First-principles data

Ni2Mn3Fe(PO4)6 [P1] | r2SCAN+U | me* (2° from [111̄]) 0.73 m_e | effective mass of electrons in the [11̄1] direction 1.2 m_e
Nd2Ni12As7 [P-6] | r2SCAN | bare plasma frequency ωpl 2.06 eV | vF,rms 2.27 ×10⁵ m/s | electrical resistivity times electron MFP 28.8 ×10⁻¹⁶ Ω m² | min. plasma freq. 1.42 eV | maximum plasma frequency 2.94 eV | product of resistivity and electron mean free path along the most favourable axis 14.9 ×10⁻¹⁶ Ω m²
RhPd₂PtGa₂ [Pmc2₁] | r2SCAN | bare plasma frequency ωpl 3.47 eV | vF,rms 4.33 ×10⁵ m/s | electrical resistivity times electron MFP 19.3 ×10⁻¹⁶ Ω m² | min. plasma freq. 2.72 eV | maximum plasma frequency 4.46 eV | product of resistivity and electron mean free path along the most favourable axis 12.7 ×10⁻¹⁶ Ω m²
Li₂NiNpO₆ [P1] | r2SCAN+U | Ni atomic magnetic moment μ(Ni) 1.06 μ_B | Np atomic magnetic moment μ(Np) 0.09 μ_B
BaBiMgF₇ [P2₁/c] | r2SCAN | elastic shear modulus 21.6 GPa | elastic modulus 56.5 GPa | Poisson's ratio (μ) 0.31 | crystal density 5.71 g cm⁻³ | bulk modulus under hydrostatic loading 45.0 GPa | universal anisotropic index 1.3
Ti₄Pd₄Au [I4/mmm] | r2SCAN | average Bader volume of Ti 11.8 Å³ | average Bader volume of Pd 18.3 Å³ | average Bader volume of Au 19.3 Å³
InNb₄Te₈ [Imm2] | r2SCAN+rVV10 (remark: elastically unstable) | crystal density 6.89 g cm⁻³
KHg₂AlBr₄ [P1] | r2SCAN+rVV10 shifted to the HSE06 gap | static refractive index n(0) 2.05 | high-frequency dielectric constant 4.21 | 589 nm refractive index 2.29 | long-wavelength birefringence 0.372 | Δn at 589 nm 0.813 | photon energy at which the direct absorption coefficient reaches 1 μm⁻¹ 2.40 eV